DFT results

Al6Te2Se3S [P3m1], -1% biaxial strain in the (0001) plane
functional: PET-OMAD-S+D3(BJ) (machine-learned potential)
E_strain: 1.697 meV per atom
direction-averaged in-plane stress σip (positive for tension): -1.102 GPa